low-density amorphous structure of InGaZnO4 at 5.24 grams per cubic centimetre, O atom (bonded to 2 Ga and 1 Zn at 1.86 to 1.97 Å), defect-free, melt-quenched sample 1 by DFT (r2SCAN) (remark: such values missed their lab check; a learned potential made the glass) -> nuclear quadrupole coupling constant C_Q of ¹⁷O 5.25 MHz, electric field gradient asymmetry parameter 0.63
In in I4/mmm, tetragonal, body-centred tetragonal structure, in tension along [001], other stresses relaxed by RPBE (remark: in r2SCAN the structure is unstable, or nearly so, even before it's strained) -> true axial stress σt under 45% tensile strain 3.56 GPa, true axial stress σt under 47.5% tensile strain 3.54 GPa, true axial stress σt under 50% tensile strain 3.50 GPa, true axial stress σt under 52.5% tensile strain 3.44 GPa, true axial stress σt under 55% tensile strain 3.38 GPa
the gas-phase oxidative addition RhCp(CO) + CH4 → RhH(CH3)Cp(CO) by transition-state theory with Eckart tunneling on r2SCAN-D4//ωB97X-D3(BJ) (remark: the same calculation in ωB97M-V missed its lab check on rates; overstated, as the saddle lies below the reactants; may be far slower at low pressure) -> common logarithm of the high-pressure limiting rate coefficient in cm³ molecule⁻¹ s⁻¹ at 100 °C -9.2, common logarithm of the high-pressure limiting rate coefficient in cm³ molecule⁻¹ s⁻¹ at 200 °C -9.3, common logarithm of the high-pressure limiting rate coefficient in cm³ molecule⁻¹ s⁻¹ at 300 °C -9.6, common logarithm of the high-pressure limiting rate coefficient in cm³ molecule⁻¹ s⁻¹ at 400 °C -10.0
beta-Si3N4, Nb_Si defect, net magnetization 0 μB (q = -3), 1 μB (q = -4), metastable geometry for q = -3 by DFT (r2SCAN) (remark: one charge is never the lowest (negative U); an unsure charge correction; such values missed their lab check) -> relaxation energy in charge state -3, from the equilibrium geometry of charge state -4 0.74 eV, SHR in charge state -3, from the geometry of charge state -4 14, effective vibrational quantum ħΩ at charge -3 along the generalized coordinate Q between charge states -3 and -4 42 meV, relaxation energy in charge state -4, from the equilibrium geometry of charge state -3 0.73 eV, SHR in charge state -4, from the geometry of charge state -3 14, effective vibrational quantum ħΩ at charge -4 along the generalized coordinate Q between charge states -3 and -4 42 meV
defect complex of an oxygen vacancy and an added hydrogen atom near the a-SiO2/a-InGaZnO4 heterointerface (model 2), 5.7 angstroms inside the SiO2 (amorphous) from interface 1 by HISS (remark: one site in one model; the passivant doesn't stay bonded at the defect; its depth differs with its charge; not checked against measurements) -> E_reaction (passivation, H2 reservoir) at EF = E_midgap of amorphous InGaZnO4, negative for exothermic -1.60 eV
Cl substituting for Al at the Σ5 (310)[001] symmetric tilt grain boundary in IrAl with the CsCl structure, 0.85 nm² per solute atom by RPBE (remark: not checked against measurements; the solute relaxes over 1 Å off that site) -> minimum segregation energy over all sites, relative to a substitutional site in bulk IrAl (negative if bound) -2.24 eV
P21/c-Hf0.5Zr0.5O2, 0% biaxial strain relative to the polar phase's (011) plane, lowest-energy orientation for this phase, one Hf16Zr16O64 SQS cell by DFT (r2SCAN) (remark: not checked against measurements) -> mean static relative permittivity at constant strain 25.1, static permittivity normal to the film (at fixed strain, with its long axis at about 45° to the film's normal, its twofold axis in the film's plane and the normal within its acute angle) 20.5, tr(ε∞)/3 4.71, minimum principal static dielectric constant (clamped, constant strain) 17.1, intermediate principal clamped static permittivity ε^S 26.9, highest principal component of the static clamped-strain permittivity 31.3
reaction Al(CH3CH(CH2)CH3)* + H* → Al* + CH3CH(CH3)CH3* on Al-terminated Al3Ti(110) by RPBE//rev-vdW-DF2 -> reaction barrier referenced to the separately adsorbed reactants 1.64 eV
C49 HfSi2 by DFT-PBEsol (remark: not checked against measurements) -> ρ₀λ product along a (constant mean free path approximation) 20.8 ×10⁻¹⁶ Ω m², (ρ₀λ)_b, constant mean free path 39.9 ×10⁻¹⁶ Ω m², ρ₀λ product along c (constant mean free path approximation) 16.9 ×10⁻¹⁶ Ω m², product of bulk resistivity and electron mean free path, averaged over current directions, with constant mean free path 22.7 ×10⁻¹⁶ Ω m²
polar orthorhombic Hf0.75Zr0.25O2 (S.G. 29, Pca21), 4.69% O site vacancies, uncompensated, fully relaxed, single Hf24Zr8O61 SQS by r2SCAN+rVV10 -> V/N_cation 33.13 Å^3, ⟨δ_polar⟩ of the anions from fluorite sites 0.292 angstrom
bare RuAl(110) following oxygen adsorption, 4.0 × 10¹⁴ cm⁻² O added, in-plane supercell area: 1.00 nm2 by rev-vdW-DF2//r2SCAN+rVV10 (remark: r2SCAN+rVV10 missed its lab check on level shifts; r2SCAN+rVV10's magnetism here may be an artefact; this coverage is unstable against its neighbours, or a lower structure was missed) -> electron work function 5.37 eV, work function change relative to the unmodified surface 0.44 eV
a-Ga2O3, O atom (bonded to 3 Ga at 1.84 to 1.99 Å), defect-free, melt-quenched sample 4 by r2SCAN with semicore states (remark: such values missed their lab check; a learned potential made the glass) -> nuclear quadrupole coupling constant C_Q of ¹⁷O 5.27 MHz